Computed values

reaction 3/2 Zn(C2H5)2(g) + RuOF4(g) → Ru(s) + 3/2 ZnF2(g) + 1/2 CF2O(g) + 5/2 C2H6(g) + 1/2 CO(g) by rev-vdW-DF2 (remark: this method missed its lab check, putting depositions too far uphill) -> electronic energy change of the reaction, ΔE -5.17 eV, reaction Gibbs energy at 200 °C with all gaseous species at partial pressures of 1 bar -6.67 eV, reaction Gibbs energy at 300 °C with all gaseous species at partial pressures of 1 bar -6.97 eV, reaction Gibbs energy at 400 °C with all gaseous species at partial pressures of 1 bar -7.27 eV
clean GaAs(110), reaction Al(CH3)3(g) → Al(CH3)2* + CH3* (dissociative adsorption; Al(CH3)2 goes to the As atom and CH3 to the Ga atom) at two bonded surface atoms (bare Ga and bare As), 1.35 nm² cell by HSE06-D3(BJ)//r2SCAN+rVV10 (remark: not checked against measurements) -> adsorption energy before reaction (negative if bound) -1.42 eV, energy change on going from the separated reactants to the product -1.55 eV
gas-phase dissociative electron attachment e⁻ + ZnEtCl → ZnCl⁻ + C2H5 by CCSD(T)//ωB97X-D3(BJ) (remark: not checked against measurements) -> thermochemical threshold E$_{th}$(0 K) 0.94 eV
Cu$_2$O(100) with 5.6×10¹⁴ cm⁻² bridging OH (copper native oxide model), reaction O-H* + HfCl4 → O-HfCl3* + HCl at a full inhibitor layer of (dimethylamino)trimethylsilane (bound by SiMe3(NMe2) + H* → SiC3H9* + C2H7N; 2.8 per nm²), 1.43 nm² supercell, gas pressure 10 Pa by transition-state theory on rev-vdW-DF2//r2SCAN+rVV10 (remark: not checked against measurements; from a constrained structure, not a true saddle; the products lie above the transition state; the separated products may be too high; with estimated vibrations) -> log₁₀ of the net reaction rate per surface site (s⁻¹) at 150 °C, side reactions ignored -18.4, log₁₀ of the net reaction rate per surface site (s⁻¹) at 250 °C, side reactions ignored -14.5, log₁₀ of the net reaction rate per surface site (s⁻¹) at 350 °C, side reactions ignored -11.9
gas-phase reaction Li(Me-amd) → Li + Me-amd, Me-amd: N,N'-dimethylacetamidinato by a collision-limit estimate on PBE0-D3(BJ) (remark: not checked against measurements) -> log10 of an upper bound on the high-pressure rate constant in s⁻¹ at 200 °C -21.6, log10 of an upper bound on the high-pressure rate constant in s⁻¹ at 300 °C -15.0, log10 of an upper bound on the high-pressure rate constant in s⁻¹ at 400 °C -10.3
single Mn adatom on suspended graphene with one C vacancy, biaxially stretched by 6% by rev-vdW-DF2 on r2SCAN+rVV10 geometries (remark: not checked against measurements; leaving the opening costs more) -> activation energy for penetration of the sheet from the site where it lands 0.86 eV
amorphous oxide of In and Zn in the atomic ratio 1:5, Zn atom (bonded to 4 O; to 5 O without the defect; 2.54 Å from the defect) at an O vacancy (charge +2; the missing O was bonded to 4 Zn; nearest metals Zn at 2.0 Å, Zn at 2.4 Å, Zn at 2.4 Å, Zn at 2.5 Å and Zn at 3.2 Å) by r2SCAN (remark: not checked against measurements; a learned potential made the glass; includes a lasting rearrangement of the glass; without the cell's charged background, about 0.2 eV higher per unit of positive charge; with the core hole its sign may differ) -> initial-state contribution to the Zn 1s binding energy shift from the average over Zn atoms in the defect-free film 0.18 eV, ΔE$_B$(Zn 1s, initial state) with respect to the same site in the defect-free cell 0.39 eV
W segregant at the Ti-terminated Ru(0001)/TiN(111) coincidence interface, one impurity atom per 1.01 nm², near-coincidence match of 16:13 surface cells, in-plane rotation 13.9°, misfit accommodated by straining TiN 0.3% and 0.3% by RPBE (remark: the same calculation in r2SCAN missed its lab check; an idealized interface, with no sites tried inside the TiN; the conductor would break within itself first) -> Rice-Wang embrittlement energy per solute atom, signed negative for embrittlers and positive for cohesion enhancers, solute ending up on the TiN fracture surface 2.97 eV
gaseous Ga(NHMe)3, name: tris(methylamido)gallium by binary-encounter-Bethe (BEB) theory on Hartree-Fock orbitals with an ωB97M-V threshold (remark: not checked against measurements) -> total EI cross section (70 eV) 18.5 Å², total EI cross section (100 eV) 18.2 Å², total EI cross section (200 eV) 14.8 Å², total EI cross section (500 eV) 8.97 Å², total EI cross section (1000 eV) 5.55 Å²
Si-doped ZnO (P63mc, 6.25% of Zn sites substituted, 2.6×10²¹ cm⁻³), without spin-orbit coupling, periodic arrangement of neutral dopant atoms, undoped bulk r2SCAN cell dimensions by HSE06 on r2SCAN geometries (remark: not checked against measurements) -> electron–dopant scattering potential (rms matrix element × cell volume) for states 0.60 Å⁻¹ apart and 1.05 eV from the band edge 86 eV Å³
gas-phase ion-pair formation e⁻ + GaCl2(OMe) → GaCl2⁻ + OCH3⁺ (rearranged) + e⁻ by B2GP-PLYP-D3(BJ)//ωB97X-D3(BJ) (remark: not checked against measurements) -> thermochemical threshold E$_{th}$(0 K) 7.85 eV
amorphous InGaZnO_x (In/Ga/Zn molar ratio 1/3/6), Zn atom (bonded to 4 O; 4.00 Å from the defect) at interstitial H (charge +1; as a hydroxyl; nearest metals Zn at 2.5 Å, Zn at 2.7 Å, In at 2.7 Å, Zn at 2.7 Å and Ga at 2.8 Å) by LAK on r2SCAN geometries (remark: such values missed their lab check; a learned potential made the glass; includes a lasting rearrangement of the glass) -> nuclear quadrupole coupling constant C_Q of ⁶⁷Zn -17.8 MHz
a-SiO$_2$ (4.1 OH/nm²), reaction O-H* + MoCl5 → O-MoCl4* + HCl at a full inhibitor layer of trimethoxy(propyl)silane (bound by Si(nPr)(OMe)3 + H* → SiC5H13O2* + CH4O; 2.8 per nm²), less one molecule per cell,, 1.45 nm² supercell, gas pressure 10 Pa by transition-state theory on r2SCAN+rVV10 (remark: not checked against measurements; one patch of a glass that a learned potential made; the slab has a lower form; with estimated vibrations) -> log₁₀ of the net reaction rate per surface site (s⁻¹) at 250 °C, side reactions ignored 0.1, log₁₀ of the net reaction rate per surface site (s⁻¹) at 400 °C, side reactions ignored -0.1, log₁₀ of the net reaction rate per surface site (s⁻¹) at 550 °C, side reactions ignored -0.3
AlMo$_3$ (#223), freestanding (100) thin film (t = 0.19 nm), 1 atomic layer, both faces Al/Mo-terminated, 300 K, current along the less conductive in-plane <100> axis by r2SCAN (remark: not checked against measurements; magnetic here, unlike the bulk, perhaps spuriously; functionals differ widely on its moments) -> conductance per unit width in the ballistic limit (Fermi energy shifted by -0.2 eV) 1.37 G₀/nm, conductance per unit width in the ballistic limit (Fermi energy shifted by -0.1 eV) 1.51 G₀/nm, conductance per unit width in the ballistic limit (Fermi energy shifted by +0.1 eV) 1.69 G₀/nm, conductance per unit width in the ballistic limit (Fermi energy shifted by +0.2 eV) 1.70 G₀/nm
a free-standing (112) film of 6 cation layers cut from anatase (I41/amd) TiO2, at +2% biaxial strain, bare by r2SCAN+rVV10 (remark: not checked against measurements) -> in-plane stress along the 5.45 Å cell edge in the bulk crystal at the same strain (tensile positive) 5.39 GPa, bulk in-plane stress normal to the 5.45 Å cell axis at the film's strain (negative if compressive) 4.11 GPa, σ$_{12}$ magnitude for bulk material strained to match the film (axis 1 along the 5.45 Å cell edge, axis 2 in-plane) 0.00 GPa, surface stress f$_{xx}$ (x along the 5.45 Å cell edge, tensile > 0) -2.03 N/m, τ$_⊥$ (surface stress normal to the 5.45 Å cell edge, tension positive) 0.68 N/m, absolute in-plane shear surface stress parallel to the 5.45 Å cell edge 0.00 N/m
amorphous SiOCN network in which 11% of the atoms are hydrogen (simulation cell Si$_{40}$O$_{40}$N$_{18}$C$_{10}$H$_{14}$), reaction Si-C + NH3 → Si-NH2 + H-C of one molecule with one Si-C bond, at a representative 1.88 Å Si–C bond, attacked Si coordinated by 2 O, 1 N and 1 C, leaving C by 2 H and 2 Si at 106°, 106° and 129° to the bond by r2SCAN+rVV10 (remark: the glass is a bond-switching model) -> zero-point energy correction to the pre-reaction complex energy (relative to the free gas and the empty glass) 0.09 eV, change in zero-point energy from the isolated gas molecule and empty glass to the transition state -0.02 eV, zero-point vibrational energy correction to the reaction energy (isolated molecule and bare glass as reactants) 0.17 eV